Simulation summary

Within RPBE, orthorhombic NiGe (Pnma, no. 62) (MnP prototype, b < a < c setting, pure shear stress on (010) along [100], other strains free to relax) (remark: not checked against measurements) is found to have an engineering shear strain γ at the ideal shear strength of 17.5 %. An O atom (bonded to 4 Zn; 2.61 Å from the defect) at an O vacancy with one H 2.6 Å away (charge +1; as H on metal; the missing O was bonded to 1 In and 3 Zn; the metals nearest to the vacant site are Zn at 2.4 Å, Zn at 2.6 Å, Zn at 2.7 Å, In at 2.9 Å and Zn at 3.1 Å) in indium zinc oxide (amorphous, 1 In per 5 Zn) was studied in LAK on r2SCAN geometries (remark: such values missed their lab check; a learned potential made the glass; includes a lasting rearrangement of the glass), where its oxygen-17 quadrupolar coupling C_Q equals -2.46 MHz.